When Nb4AlGeC2 (space group P-6m2) is calculated with GGA-PBEsol, the single-crystal elastic constant C33 is 284.2 GPa, the single-crystal elastic constant C44 is 159.8 GPa, the Poisson's ratio νH in the Hill approximation is 0.263, the longitudinal sound speed in the polycrystalline material is 6.825 km s⁻¹, the polycrystalline transverse sound velocity is 3.870 km s⁻¹ and the Debye temperature (elastic) is 529.1 K.